First-principles data

DFT-LDA gives HfZrN2 [#187] a ΔHf of -2.16 eV per atom.
r²SCAN predicts that Co2GeSi [#4] has a ΔHf of -0.26 eV per atom.
MACE-MPA-0 (machine-learned potential) predicts that SrCaZrTiO6 [#85] has a ΔHf of -3.31 eV per atom.
GGA-PBEsol gives Cu2InAlO4 [#44] a ΔHf of -1.61 eV per atom.
DFT-LDA gives C7Si5 [#156] (remark: doubtful: it includes the strain energy of another functional's geometry) a ΔHf of 0.43 eV per atom.
GGA-PBE predicts that LiAgAl2Si2 [#164] has a ΔHf of 0.09 eV per atom.
optB86b-vdW predicts that Nb6PbGe [#187] (remark: doubtful: it includes the strain energy of another functional's geometry) has a ΔHf of 0.04 eV per atom.
r2SCAN+rVV10 predicts that W2S3Te [#44] (remark: doubtful: it includes the strain energy of another functional's geometry) has a ΔHf of -0.71 eV per atom.